HSE06 + SOC gives the ZnO/MgZnO (Mg fraction 0.1875) interface (substrate: In₀.₂₅Al₀.₇₅N(10−10)) an electron barrier from the first layer into the second of 0.244 eV, a theoretical first layer's gap of 2.493 eV and a theoretical second layer's gap of 2.872 eV. r2SCAN+rVV10 with HSE06 band edges predicts that the cubic CaO(100)/monoclinic Y₂GeO₅(10-1) interface has a valence offset (film less substrate) of 1.59 eV and a conduction offset (film less substrate) of 1.04 eV. r²SCAN predicts that TiSi/O-terminated diamond(111) has an interface energy of -5.65 J/m². r2SCAN+rVV10 with HSE06 band edges predicts that Ag(111) bonded to 4H-type SiC(11−20) has an electron barrier of 1.63 eV. Experiment gives Ag on SiC a Schottky barrier for electrons of 1.45 eV (single crystal, n-type, 6H and 15R polytypes, cleaved and etched surfaces, photoresponse and capacitance-voltage). r2SCAN+rVV10 gives monolayer PtS2 on Ti2CCl2 a unrelaxed work of separation of 0.256 J/m², a spacing of 3.367 Å, a work function of the contact of 4.455 eV and a change of vacuum level on adding the sheet of 0.294 eV. r2SCAN+rVV10 gives P4/nmm LaOF(100) on C2/m Ga2O3(100) a work of separation of 1.03 J/m², a shortest distance across of 1.91 Å and an interface dipole of -1.77 eV. r2SCAN+rVV10 gives I4/mcm Mo2B(101) on Fm-3m YPo(100) a work of separation of 2.52 J/m², a shortest distance across of 2.54 Å and a contact potential of 0.71 eV. r2SCAN+rVV10 with HSE06 band edges predicts that the SiC(110) (F-43m)/cubic ZnS(110) interface has a valence offset (film less substrate) of 0.40 eV and a conduction offset (film less substrate) of -0.78 eV. r2SCAN+rVV10 predicts that the cubic YB₁₂(110)/hexagonal Ti₅Si₃(10-10) interface has a work of separation of 5.05 J/m², a shortest distance across of 2.12 Å and a contact potential of 1.69 eV. r2SCAN+rVV10 with HSE06 band edges gives Pd(001) on HfO2(001) (baddeleyite structure) an electron barrier of 2.27 eV. r2SCAN+rVV10 predicts that PtSe2 on Sb2Te3 has a binding energy of 15.54 meV/Å², a spacing of 3.45 Å and an interface dipole of 0.138 eV. r²SCAN gives crystalline Nb3ZrN4 on amorphous Al2O3 with 4.5 O/nm² between them (remark: a learned potential made the glass) a work function of the parted electrode of 5.476 eV. HSE06 + SOC gives the AlAs₀.₁₂₅P₀.₇₅Sb₀.₁₂₅/GeSn (Sn fraction 0.0625) interface (substrate: Ge(110)) a hole barrier from the first layer into the second of -1.315 eV, a theoretical first layer's gap of 1.677 eV and a theoretical second layer's gap of 0.482 eV. r2SCAN+rVV10 with HSE06 band edges predicts that orthorhombic Ca₂Ge(001) covered by orthorhombic V₂B₃(111) (remark: this method failed a lab check: a barrier's change between two metals on one substrate) has an electron barrier of 0.71 eV and a hole barrier of -0.01 eV. r2SCAN+rVV10 predicts that the orthorhombic Si₂CN₄(100)/cubic CdTe(100) interface has a work of separation of 0.43 J/m², a shortest distance across of 2.21 Å and an interface dipole of 0.45 eV. r2SCAN+rVV10 predicts that P-3m1 Sb2Te(0001) on P63/mmc InGaO3(0001) has a shortest distance across of 2.57 Å and an interface dipole of -0.39 eV. r2SCAN+rVV10 predicts that Zn(0001) bonded to HfSi(111) has a work of separation of 2.05 J/m², a contact angle of 0 degrees and a spacing of 1.57 Å. r2SCAN+rVV10 gives I4/mmm VNi3(101) on Pmn21 Cu2HgSiSe4(110) (remark: this method failed a lab check: work of separation) a work of separation of 2.65 J/m². r2SCAN+rVV10 predicts that the monoclinic Ni₃Sn₄(20-1)/cubic Li₃Sb(111) interface has a shortest distance across of 2.47 Å and an interface dipole of 1.86 eV. HSE06 + SOC gives the ZnTe/Zn₀.₆₂₅Cd₀.₂₅Mg₀.₁₂₅Se₀.₅Te₀.₅ interface (substrate: ZnTe(001)) an electron barrier from the first layer into the second of -0.592 eV, a hole barrier from the first layer into the second of 0.365 eV, a theoretical first layer's gap of 1.989 eV and a theoretical second layer's gap of 1.763 eV. r²SCAN predicts that RuTi/a-HfO₂ (remark: a learned potential made the glass; this method failed a lab check: effective work function on HfO₂) has an effective work function of 3.850 eV. r2SCAN+rVV10 with HSE06 band edges gives single-layer SnS supported on Ti₂CCl₂ (remark: this method failed a lab check: a barrier's change between two contacts, against spectra) an electron barrier of 1.755 eV and a hole barrier of 0.383 eV. HSE06 + SOC predicts that Al0.625Ga0.375P/Al0.9375Ga0.0625As0.25P0.75 on Al0.875Ga0.125P(001) has an electron barrier from the first layer into the second of -0.171 eV, a hole barrier from the first layer into the second of -0.030 eV, a theoretical first layer's gap of 2.227 eV and a theoretical second layer's gap of 2.026 eV. r²SCAN gives Ca₅Si₃/Si(001), with segregated Pd an interface energy of 0.09 J/m².